DFT results

According to DFT-LDA, Y2InGaO6 [P-6m2, No. 187] (+2.4% [11-20]/[0001] shear strain) has an electron effective mass of 0.36 electron masses.

At the DFT (PBEsol) level, SnGeO2 [P4mm, No. 99] shows an electron effective mass of 0.25 electron masses.

At the AM05 level, MgBi2HfO6 [R3, No. 146] shows an electron effective mass of 0.70 electron masses.

At the GLLB-SC level, Cd2MgS3 [P3m1] shows an electron effective mass of 0.22 electron masses.

At the DFT (PBE) level, InGa2Al2As5 [Cm, No. 8] shows an electron effective mass of 0.04 electron masses.

According to LDA+SOC, a 2D sheet of Zr2S3Se (under an in-plane biaxial strain of -0.8%) (remark: doubtful) has an electron effective mass of 1.66 electron masses.

At the r2SCAN meta-GGA level, MgZnSi2O6 [C2/c, No. 15] (+0.75% [100]/[010] shear strain) shows an electron effective mass of 0.47 electron masses.

At the DFT (PBEsol) level, PbTi2SnO6 [P4mm, No. 99] (remark: doubtful) shows an electron effective mass of 0.91 electron masses.